DFT results

When a random alloy of MgSiP1.767As0.233 [I-42d] is calculated with DFT-HSE06, the calculated VBM–CBM gap is 1.94 eV.
We ran DFT-HSE06 on a random solid solution of HgCdTe (Hg fraction 0.886) [F-43m] and found that its calculated VBM–CBM gap is 0.09 eV.
When a random solid solution of Ge(Se0.75S0.25)2 [Fdd2] is calculated with DFT-HSE06, the calculated VBM–CBM gap is 2.62 eV.
When a random solid solution of HgMgS (Hg fraction 0.491) [F-43m] is calculated with DFT-HSE06, the calculated VBM–CBM gap is 2.02 eV.
When a random alloy of Cd0.861Pb0.139Se [P63mc] is calculated with DFT-HSE06, the calculated VBM–CBM gap is 1.64 eV.
We ran DFT-HSE06 on a random alloy of In1.5Lu0.5O3 [Ia-3] and found that its calculated VBM–CBM gap is 3.28 eV.
When a random solid solution of MgZnTe (Mg fraction 0.889) [F-43m] is calculated with DFT-HSE06, the calculated VBM–CBM gap is 3.15 eV.
When antiperovskite Yb3SnO [Pm-3m] is calculated with DFT-r2SCAN, the calculated VBM–CBM gap is 0.00 eV.
When Ta3S2 [Aem2] is calculated with DFT-r2SCAN, the calculated VBM–CBM gap is 0.00 eV.
When a random solid solution of NiMn0.5Rh0.5F6 [R-3] is calculated with DFT-HSE06, the calculated VBM–CBM gap is 2.16 eV.
We ran DFT-HSE06 on a random solid solution of (Fe0.75Rh0.25)2O3 [R-3c] and found that its calculated VBM–CBM gap is 2.31 eV.
We ran DFT-HSE06 on a random alloy of Ti0.5V3.5O7 [P1] and found that its calculated VBM–CBM gap is 1.50 eV.
When a random alloy of Ga0.938V0.062N [P63mc] is calculated with DFT-HSE06, the calculated VBM–CBM gap is 2.25 eV.
When a random solid solution of Sr0.375Ba0.625Gd2O4 [Pnma] is calculated with DFT-HSE06, the calculated VBM–CBM gap is 4.83 eV.
When a random solid solution of YTi0.625V0.375O3 [Pnma] is calculated with DFT-HSE06, the calculated VBM–CBM gap is 0.95 eV.
When a random solid solution of Zr0.857Mo0.143S2 [P-3m1] is calculated with DFT-HSE06, the calculated VBM–CBM gap is 0.61 eV.
When a random solid solution of Al3.5In0.5C3 [R-3m] is calculated with DFT-HSE06, the calculated VBM–CBM gap is 2.06 eV.
We ran r²SCAN+U on ZnV3O8 [Iba2] and found that its calculated VBM–CBM gap is 1.59 eV.
We ran DFT-HSE06 on a random alloy of V0.5Ga1.5O3 [R-3c] and found that its calculated VBM–CBM gap is 3.08 eV.
We ran DFT-HSE06 on a random solid solution of Zn0.125Mg0.875GeP2 [I-42d] and found that its calculated VBM–CBM gap is 2.10 eV.
We ran DFT-HSE06 on a random alloy of GaSe0.5S0.5 [P63/mmc] and found that its calculated VBM–CBM gap is 2.15 eV.
When a random solid solution of Zn0.75Mn0.25V2O4 [I41/a] is calculated with DFT-HSE06, the calculated VBM–CBM gap is 2.67 eV.
We ran DFT-HSE06 on a random solid solution of RuSiGe (Ge fraction 0.109) [P213] and found that its calculated VBM–CBM gap is 0.72 eV.
We ran DFT-HSE06 on a random alloy of Pb0.743Sn0.257Te [Fm-3m] and found that its calculated VBM–CBM gap is 0.82 eV.
When a random solid solution of CaV0.75Rh0.25O3 [Pnma] is calculated with DFT-HSE06, the calculated VBM–CBM gap is 1.47 eV.
We ran DFT-HSE06 on a random solid solution of YTi0.75V0.25O3 [Pnma] and found that its calculated VBM–CBM gap is 0.96 eV.
We ran DFT-HSE06 on a random alloy of Ta2.875Ru0.125N5 [Cmcm] and found that its calculated VBM–CBM gap is 1.52 eV.
When a random solid solution of AgAl(S0.75Se0.25)2 [I-42d] is calculated with DFT-HSE06, the calculated VBM–CBM gap is 2.85 eV.
When a random solid solution of AlSbAs (As fraction 0.364) [F-43m] is calculated with DFT-HSE06, the calculated VBM–CBM gap is 1.75 eV.
We ran r²SCAN+U+rVV10 on CaMn3Br8 [R-3m] and found that its calculated VBM–CBM gap is 3.76 eV.
When Ag2ZnSiTe4 [I-4] is calculated with r²SCAN+rVV10, the calculated VBM–CBM gap is 1.10 eV.
We ran DFT-HSE06 on a random alloy of In0.75Ga1.25O3 [R-3c] and found that its calculated VBM–CBM gap is 3.53 eV.